First-principles data

Within PBEsol, Y4BSeS2 in Imma (Imma site ordering, fraction of unlike pairs = 62%) is found to have a density of states within about 0.4 eV of the Fermi level of 0.323 states/eV per atom, a shear modulus (Hill average) of 62.14 GPa, a Young's modulus (Hill average) of 153.9 GPa, a highest zone-centre vibration of the computed cell of 375.0 cm⁻¹, an energy relative to the Cmmm order of 74.47 meV/atom and a Poisson's ratio (Hill average) of 0.238.
Within SCAN+rVV10, In2Ga2As3Sb in Fmm2 is found to have a formation energy of -0.25 eV per atom.
Within LDA, AlB2-type HfB2 in P6/mmm (uniaxial strain ∥ [0001]: +3%) is found to have a lowest optical phonon at the zone centre (negative if imaginary) of 435.6 cm⁻¹.
Cd4ZnGaN2 in P-6m2 was studied in PBEsol, where its volume equals 16.6 Å³ per atom.
Cr2Hf2C3 in R3m was studied in PET-OMat-S (machine-learned potential), where its volume equals 11.6 Å³ per atom.
Within PBEsol0, C18H16N2O4 in P-1 (-3% biaxial strain in (100), no Poisson relaxation) is found to have a theoretical band gap of 4.13 eV.
Within r2SCAN, Hf2RhHg3 in P4mm is found to have a density of 14.75 g/cm³, a mean distance to the nearest neighbour of 2.895 Å, a lattice constant a of 3.311 Å, a lattice constant c of 10.90 Å and a mean distance from the Hg site to its 10 nearest neighbours of 3.091 Å.
K3Na2Br5 in I4/mmm (on the lattice of K3In2Br5) was studied in rSCAN, where its theoretical band gap equals 4.47 eV.
HfNbPtS6 in P3m1 (+1% uniaxial strain along [11-20]) was studied in HSE06+D3(BJ), where its density of states within about 0.2 eV of the Fermi level equals 0.183 states/eV per atom.
Within rSCAN, Rb2NbCl6 in Fm-3m is found to have a volume of 27.7 Å³ per atom.
orthorhombic TaNi3 was studied in LDA, where its formation energy equals -0.40 eV per atom.
Within PET-MAD-S 1.6 (machine-learned potential), TlKIn2O2 in Cm (at p = 6 GPa) is found to have a volume of 19.2 Å³ per atom.
Within r2SCAN, Ag2SnSe3 in Cmc21 (-4.5% biaxial strain in (001), no Poisson relaxation) is found to have an energy relative to the unstrained cell of 37.22 meV/atom and a mean in-plane stress, positive in tension of -4.772 GPa.
SrMg2Ni in Cmcm was studied in LAK (remark: doubtful: it includes the strain energy of another functional's geometry), where its formation energy equals -0.03 eV per atom.
CrP2Se6 in R3 ((0001) in-plane biaxial strain of -1.5%) was studied in r2SCAN+rVV10, where its magnetic moment equals 0.22 μB per atom.
Within GAM, Hg5ZnS4Te2 in P3m1 is found to have a bulk modulus of 36 GPa.